Calculated properties

A Zn atom (neighbours O at 1.86, 1.96 and 2.04 Å; nearest metal Ga at 2.76 Å; 2.26 Å from the defect) at an O vacancy with one H 2.6 Å away (charge 0; as H on metal; the missing O was bonded to 1 Ga and 3 Zn; the metals nearest to the vacant site are Ga at 2.0 Å, Zn at 2.3 Å, Zn at 2.6 Å, Zn at 2.8 Å and Zn at 3.3 Å) in a-InGaZnO4 (low density, 5.53 g/cc) was studied in r2SCAN (remark: not checked against measurements; a learned potential made the glass; the structure isn't a minimum in HSE06; it may ionize in a larger cell; the isotropic part lacks core polarization; this form is never the stable one in HSE06), where its a_iso(⁶⁷Zn) equals 137 MHz, its smallest-magnitude principal value of the ⁶⁷Zn hyperfine tensor equals 132 MHz, its ⁶⁷Zn HFC tensor principal value of intermediate magnitude equals 133 MHz and its largest-magnitude principal value of the ⁶⁷Zn hyperfine tensor equals 147 MHz.
A Zn atom (neighbours O at 1.86, 1.88 and 1.94 Å; nearest metal In at 2.97 Å; 4.1 Å from the defect) at an O vacancy holding one H (charge 0; as H on metal; the missing O was bonded to 1 In, 1 Ga and 1 Zn; nearest metals Ga at 2.0 Å, In at 2.1 Å, Zn at 2.5 Å, Zn at 3.3 Å and Zn at 3.7 Å) in In-Ga-Zn oxide (amorphous, 5:1:6 metal atomic ratio) was studied in r2SCAN (remark: not checked against measurements; a learned potential made the glass; it may ionize in a larger cell; the isotropic part lacks core polarization; this form is never the stable one in HSE06), where its a_iso(⁶⁷Zn) equals 13.4 MHz, its smallest-magnitude principal value of the ⁶⁷Zn hyperfine tensor equals 7.4 MHz, its ⁶⁷Zn HFC tensor principal value of intermediate magnitude equals 9.4 MHz and its largest-magnitude principal value of the ⁶⁷Zn hyperfine tensor equals 23.3 MHz.
Within r2SCAN, a Zn atom (neighbours O at 1.95, 1.98 and 2.08 Å; H at 1.76 Å; nearest metal Zn at 2.82 Å; 1.76 Å from the defect) at an O vacancy holding one H (charge 0; as H on metal; the missing O was bonded to 1 Ga and 3 Zn; nearest metals Zn at 1.8 Å, Zn at 2.0 Å, Ga at 2.2 Å, Zn at 2.5 Å and Zn at 3.2 Å) in In-Ga-Zn oxide (amorphous, 1:3:6 metal atomic ratio) (remark: not checked against measurements; a learned potential made the glass; the isotropic part lacks core polarization; this form is never the stable one in HSE06) is found to have an a_iso(⁶⁷Zn) of 20.9 MHz, a smallest-magnitude principal value of the ⁶⁷Zn hyperfine tensor of 18.9 MHz, a ⁶⁷Zn HFC tensor principal value of intermediate magnitude of 19.5 MHz and a largest-magnitude principal value of the ⁶⁷Zn hyperfine tensor of 24.4 MHz.